Simulation summary

Q: What does GGA-PBEsol give for orthorhombic Al3Sc2GaN6 [Amm2]?
A: The unit-cell edge length a is 4.293 Å, the cell parameter along the b axis is 4.302 Å and the lattice parameter c is 12.46 Å.

Task: estimate the GGA-PBEsol result for a substitutional Ge impurity at the Si site (Ge_Si) (site 1 of 3) in orthorhombic ordered Hf0.25Ti0.75Si2 [C222] (1 out of 16).
Answer: unit-cell edge length a 8.311 Å, cell parameter along the b axis 8.629 Å, lattice parameter c 4.844 Å, mean dopant-site bond length (CN = 10) 2.705 Å and volumetric strain based on volume per atom 0.725 %